Task: estimate the BEEF-vdW result for Al₂CuO₄ spinel.
Answer: Cu spin magnetic moment ms 0.61 μB